With HSE06+rVV10 on r²SCAN+rVV10 geometries, we obtain for single Pb atom on freestanding pristine monolayer SnS2 in the 1T phase (remark: not checked against measurements; may not be converged; the highest hop lies on one face, not in the crossing) a barrier to pass through the sheet from where it lands of 1.89 eV.
With r²SCAN, we obtain for an O atom (neighbours Ga at 1.84 Å (which has 4 O), In at 2.11 Å (5 O), In at 2.12 Å (4 O); 2.98 Å from the defect) at an O vacancy (charge +2; the missing O was bonded to 2 In and 2 Zn; nearest metals Zn at 2.3 Å, In at 2.5 Å, Zn at 3.1 Å, Ga at 3.3 Å and In at 3.3 Å) in a-InGaZnO4 at a low density of 5.24 g/cm³ (remark: not checked against measurements; a learned potential made the glass; without the cell's charged background, about 0.2 eV higher per unit of positive charge; with the core hole its sign may differ) an initial-state O 1s binding-energy shift (relative to its element's mean in the defect-free film) of 0.78 eV and an initial-state O 1s binding-energy shift (relative to the same atom without the defect) of 0.51 eV.
With B3LYP-D4/C-PCM with no outer waters, we obtain for aqueous [Pd(OH)5(H2O)]⁻ (octahedral, singlet) a highest harmonic wavenumber of 3777 cm-1.
With r²SCAN+rVV10, we obtain for the reaction O-H* + Hf(NMe2)4 → O-Hf(NMe2)3* + HNMe2 (first ligand exchange) on hydroxylated monoclinic HfO2(-111) with 2.3 terminal and 2.3 bridging OH/nm² (1.31 nm² surface cell) (remark: this method missed its lab check on barriers; includes a rearrangement after desorption) an overall barrier (largest rise from any state to a later one, desorption included) of 0.04 eV.
Calculations on the reaction N-H* + Ru(tmm)(CO)3 → N-Ru(CO)3(tmm·H)* (Ru(tmm)(CO)3 = tricarbonyl(trimethylenemethane)ruthenium) at a full inhibitor layer of pivalic acid (bound by tBuCOOH + NH2* → C5H9O2* + NH3; 3.4 per nm²), less one molecule per cell, on a-Si3N4 slab terminated by NH2 (4.3 nm⁻²) and NH (4.3 nm⁻²) (1.16 nm² supercell) with ωB97M-V//r²SCAN+rVV10 (remark: not checked against measurements; its edge-sharing tetrahedra may be unusually reactive; one patch of a glass that a learned potential made; the slab has a lower form) yield a reaction energy (from the separated reactants to the adsorbed products) of 0.85 eV.
Calculations on (2,4-dimethylpentadienyl)(ethylcyclopentadienyl)ruthenium adsorbed on a full inhibitor layer of bis(dimethylamino)dimethylsilane (bound by SiMe2(NMe2)2 → SiC4H12N* + C2H6N*; 1.1 per nm²) on clean TiN(100) (1.78 nm² supercell) with transition-state theory on optB88-vdW//r²SCAN+rVV10 (remark: not checked against measurements; its electronic state is in doubt; with estimated vibrations) yield a Arrhenius activation energy of molecular desorption (250 °C) of 0.76 eV, a log10 of the rate constant of molecular desorption in s⁻¹ (150 °C) of 9.8, a log10 of the rate constant of molecular desorption in s⁻¹ (250 °C) of 11.6 and a log10 of the rate constant of molecular desorption in s⁻¹ (350 °C) of 12.7.
With CCSD(T)//PBE0-D3(BJ), we obtain for the gas-phase reaction Ge(nPr)Cl3 → GeHCl3 + propene (remark: not checked against measurements) an activation enthalpy at 298 K (one step) of 337.3 kJ/mol.
Calculations on monoclinic P21/c HfO2 co-doped with Y (9.38%) and P (9.38%) on the cation sublattice (unstressed, disorder represented by a single Hf26Y3P3O64 quasirandom cell) with LDA (remark: not checked against measurements) yield a mean optical permittivity of 4.68.